DFT results

rhombohedral Ir1 Li1 O2 in R-3m, #166
functional: r2SCAN
bulk modulus: 130 GPa

tetragonal Al1 Co2 Fe1 (102) surface in P4/mmm, #123
functional: r2SCAN
vacuum work function: 4.88 eV

orthorhombic Ba1 Rh2 Se4 (201) surface in Pmmn, #59
functional: r2SCAN+rVV10
surface formation energy: 0.79 J/m^2

orthorhombic F1 Ga8 H1 N8 O3 Zn3 in Pmn2_1, #31
functional: HSE06+D3
net magnetization: 0.00 μB/atom

Y5BiSb4 in I4/m
functional: r2SCAN
shear modulus G: 39 GPa
Young modulus: 97 GPa

HgZn4S5 in I-4
functional: r2SCAN
net magnetization: 0.00 μB/atom

BaSr6GdMg8O16 in Pm
functional: r2SCAN
maximum local magnetic moment: 7.06 μB
net magnetization: 0.00 T
energy change from FM to the most stable non-FM ordering: -49 meV per magnetic atom

Y5Ru3 in P4/mmm
functional: r2SCAN
net magnetization: 0.00 μB/atom

triclinic ordered NaAgGa0.25Al1.75O4 in P1, #1, Be substituting for Al (Be_Al)
functional: derived from HSE06, and from the study of a defect (r2SCAN, against HSE06's band edges, with one trapped carrier's self-interaction removed)
depth of the dopant acceptor level from the nearest band edge: 1.55 eV

cubic Co1 Fe1 Mn1 Ti1 in F-43m, #216
functional: r2SCAN
maximum local magnetic moment: 3.07 μB
net magnetization: 1.17 T
abs(P(EF)): 11 %
energy change from FM to the most stable non-FM ordering: 58 meV per magnetic atom

tetragonal indium(II) oxide (InO) in I4/mmm, #139
functional: rev-vdW-DF2
atomic volume: 18.5 Å³ per atom

rhombohedral Ba2 Cu2 Te1 (01-15) surface in R-3m, #166
functional: PBEsol
vacuum work function: 2.80 eV

ZnCo2N2 in P-3m1, (01-12) surface, no spin
functional: r2SCAN
remark: perhaps lowered by a distortion
surface formation energy: 0.98 J/m^2

hexagonal In1 La3 N4 Th2 (11-22) surface in P6_3/mmc, #194
functional: r2SCAN
vacuum work function: 2.41 eV

monoclinic Hf4 N10 Sc2 Ta1 Ti1 in Cm, #8
functional: r2SCAN
ρ: 9.47 g/cm3
atomization energy per atom: 7.06 eV/atom
density of states at the Fermi energy: 0.057 per eV per atom

monoclinic Cd5 Hg1 Se4 Te2 in C2, #5, neutral Cd-site vacancy (V_Cd), Cd-rich growth conditions
functional: r2SCAN+rVV10
formation energy E_f: 2.76 eV